| crystal | space group | functional | result |
|---|---|---|---|
| CsCl-type CsBr | Pm-3m | r²SCAN | atomic volume 40 Å³/atom |
| AgTeO₃ | No. 146 | r2SCANh | calculated minimum direct energy gap 2.81 eV; calculated energy gap including spin-orbit interaction 2.39 eV; calculated density 6.53 g/cm^3; formation energy with respect to competing phases 114 meV per atom |